1. near-interface V_Si in the Si(001)/SiO2 system, interface model 3, 2.1 Å from interface 1 into the Si, bonded to 4 Si atoms: HISS (remark: one site in one model; one charge is only metastable; the defect moves or rebonds away from this site; includes a wider rearrangement of the stack; its rebonding leaves an atom further out short of a bond; the same calculation in HSE06 missed its lab check) transition level above valence band of Si (+2/+1) -0.02 eV, transition level above valence band of Si (-1/-2) 1.96 eV